Calculations on a surface Hf atom (bonded to 6 O; 2.3 Å below the adsorbate-free surface's top heavy atom) beside intact adsorbed Hf(NMe2)4 on HfO2(-111) (monoclinic, hydroxylated, 2.3 terminal OH + 2.3 bridging OH + 2.3 H2O per nm²) (adsorption density 0.76 nm⁻²) with r2SCAN+rVV10 (remark: at best metastable, as a reacted form is lower; a bond of the surface opens) yield a min. Hf-O bond distance of 1.98 Å and a largest bonded Hf–O distance of 2.26 Å.